Simulation summary

ordered Sn0.5Ge0.5Se0.5Te0.5 (space group R3m, no. 160), +1% uniaxial deformation along [0001] by DFT (PBE) -> energy relative to the unstrained cell 0.232 meV/atom, uniaxial stress, positive in tension 0.261 GPa
ordered Rb0.5K0.5H2N (space group Pm, no. 6), +1.5% uniaxial deformation along [100] by PET-OMAD-S (machine-learned potential) -> energy relative to the unstrained cell 0.225 meV/atom, uniaxial stress, positive in tension 0.349 GPa
ordered Hf0.75Zr0.25O2 (space group P-4m2, no. 115), under biaxial strain of +1% in the (110) plane by PET-OMAD-S (machine-learned potential) -> energy relative to the unstrained cell 2.717 meV/atom, mean in-plane stress, positive in tension 3.860 GPa
ScTaO4 (space group P21, no. 4), +1% strain along the [100] axis, no transverse cell relaxation by PET-MAD-S 1.6 (machine-learned potential) -> energy relative to the unstrained cell 1.212 meV/atom, uniaxial stress, positive in tension 3.548 GPa
InScZnO4 (space group R3m, no. 160), +1% uniaxial deformation along [11-20] by SevenNet-l3i5 (machine-learned potential) -> energy relative to the unstrained cell 0.532 meV/atom, uniaxial stress, positive in tension 1.302 GPa
Th2CeO6 (space group Immm, no. 71), +1.6% uniaxial deformation along [001] by DFT (PBEsol) -> energy relative to the unstrained cell 2.321 meV/atom, uniaxial stress, positive in tension 3.284 GPa
ordered Sn0.5Si0.5O2 (space group C2221, no. 20), +2.4% strain along the [100] axis, no transverse cell relaxation by DFT (PBE) -> energy relative to the unstrained cell 0.350 meV/atom, uniaxial stress, positive in tension 0.553 GPa
BN (space group P-6m2, no. 187), under biaxial strain of +1% in the (0001) plane by rev-vdW-DF2 -> energy relative to the unstrained cell 5.695 meV/atom, mean in-plane stress, positive in tension 10.38 GPa
Ti4CoAl7 (space group Imm2, no. 44), under biaxial strain of -3% in the (001) plane by EAM (force field) -> energy relative to the unstrained cell 9.932 meV/atom, mean in-plane stress, positive in tension -3.347 GPa
MnCoF4 (space group Cmmm), +1.6% uniaxial strain along [100], other dimensions held by MACE-MPA-0 (machine-learned potential) -> energy relative to the unstrained cell 1.486 meV/atom, uniaxial stress, positive in tension 2.208 GPa
HgZn2SeTe2 (space group P3m1, no. 156), under biaxial strain of -1.2% in the (0001) plane by PBE+D3 -> energy relative to the unstrained cell 2.275 meV/atom, mean in-plane stress, positive in tension -1.054 GPa
Cs6OCl4 (space group R-3c, no. 167), -0.8% uniaxial deformation along [11-20] by PET-OMAD-S (machine-learned potential) -> energy relative to the unstrained cell 0.120 meV/atom, uniaxial stress, positive in tension -0.132 GPa
ordered Sn0.25Ge0.75 (space group P-3m1, no. 164), +1.6% biaxial (0001) strain at constant perpendicular cell length by RPBE -> energy relative to the unstrained cell 4.879 meV/atom, mean in-plane stress, positive in tension 1.780 GPa
anatase (TiO2), -2.4% uniaxial deformation along [001] by Buckingham (force field) -> energy relative to the unstrained cell 3.534 meV/atom, uniaxial stress, positive in tension -4.191 GPa
Cd2SO (space group P4/mmm, no. 123), under biaxial strain of +0.5% in the (110) plane by PET-OMat-S (machine-learned potential) -> energy relative to the unstrained cell 0.362 meV/atom, mean in-plane stress, positive in tension 0.671 GPa
GeTe, sheet, +3% biaxial strain in its plane by RPBE -> energy relative to the unstrained cell 8.538 meV/atom, mean in-plane stress, positive in tension 0.956 N/m, hole mass (harmonic mean over directions) 0.168 m_e